{"formula": "Si(001)-2×1 surface without adsorbates", "case": "band of the Si-P stretch of PH2 bonded to Si (mixed with the skeletal bend at Si bonded to C, P and two Si; skeletal bend at CH bonded to three Si; one mode per cell) at the reacting site after the step PH3(g) → PH2* + H* (at the two atoms of one dimer (bare Si and bare C)), in-plane cell area of 2.4 nm²", "xc": "r²SCAN+rVV10", "remark": "the product may have lower forms; less sure, as it couples to atoms that were held", "weight of the assigned motion in the band [%]": 29}
{"formula": "amorphous SiO2 with 4.1 OH/nm²", "case": "band of the Si-I stretch of I bonded to Si (mixed with the skeletal bend at SiH2 bonded to I and O; one mode per cell) at the reacting site after the step O-H* + SiH2I2 → O-SiH2I* + HI, in-plane cell area of 1.5 nm²", "xc": "r²SCAN+rVV10", "remark": "one small patch, and a learned potential made the glass; the product may have lower forms; less sure, as it couples to atoms that were held", "weight of the assigned motion in the band [%]": 59}